Calculated properties

Formula; Symmetry; Theory; Log moment slope with log volume; Hydrostatic bulk modulus [GPa]
Mn₂Ni₄GaAl; P4/mmm; DFT-r2SCAN; 0.45; 167